Simulation summary

| formula | system | functional | remark | thermodynamic charge transition level ε(+3/+2) referenced to the In0.5Ga0.5As valence band maximum [eV] | thermodynamic charge transition level ε(+3/+1) referenced to the In0.5Ga0.5As valence band maximum [eV] | thermodynamic charge transition level ε(+2/+1) referenced to the In0.5Ga0.5As valence band maximum [eV] |
|---|---|---|---|---|---|---|
| near-interface V_Ga at Al2O3/In0.5Ga0.5As(110) | 1.0 Å into the In0.5Ga0.5As from interface 1, the upper (110) face of In0.5Ga0.5As against Al2O3, site bonded to 3 As + 1 O | HISS | one site in one model; one charge is only metastable; the defect moves or rebonds away from this site; includes a wider rearrangement of the stack; not converged with the cell's size; the same calculation in HSE06 missed its lab check | -0.03 | -0.05 | -0.07 |